Calculated properties

Ta2Ru3RhB4 (P1); r2SCAN; largest atomic moment: 0.26 μB; magnetisation: 0.07 T; size of the spin polarisation at Fermi level: 34 %; lead of parallel spins over the best other order: 3 meV per magnetic atom
honeycomb sodium iridate; r2SCAN (remark: the magnetic order is undecided); largest atomic moment: 0.45 μB; magnetisation: 0.00 T; size of the spin polarisation at Fermi level: 0.0 %; lead of parallel spins over the best other order: -1 meV per magnetic atom; vs experimental value: ordered moment 0.22 μB (for Ir, zigzag order, neutron diffraction)